According to B3LYP-D4/C-PCM, the intermediate in the aqueous cleavage of the Si-O bond of Si(OSiH3)(CH3)2-OSiH3 (a cluster model of a low-k organosilicate) by OH⁻ with N(CH3)4⁺ (3 further explicit waters, etchant at 1 mol/L, its parts already together, associative path; at this point: adduct) has a Si–O distance to the leaving group of 1.898 Å.
At the B3LYP-D4/C-PCM level, the third transition state for Si–O bond cleavage in Si(OH)2F-OSi(OH)3 (SiO2 cluster model) by H3PO4 in water (6 further explicit waters, etchant at 1 mol/L, associative path; at this point: Si-O breaks) shows a Si–O distance to the leaving group of 2.235 Å and an imag. freq. (abs. value) of 94 1/cm.
At the B3LYP-D4/C-PCM level, the intermediate in the aqueous cleavage of the Si-C bond of SiF3-CH3 (a cluster model of a low-k organosilicate) by H3PO4 (3 further explicit waters, etchant at 1 mol/L, associative path; at this point: adduct) shows a new Si–O bond length of 1.883 Å and an entering group–reaction centre–leaving group bond angle of 90 deg.
According to B3LYP-D4/C-PCM, the second transition state in the aqueous cleavage of the Si-O bond of SiF3-OAl(OH)2(H2O) (a cluster model of a silicate of Al) by acid hydrolysis with H3O⁺ (3 further explicit waters, etchant at 1 mol/L, associative path; at this point: 2 H transfers) has a Si–O distance to the leaving group of 1.656 Å and an imag. freq. (abs. value) of 566 1/cm.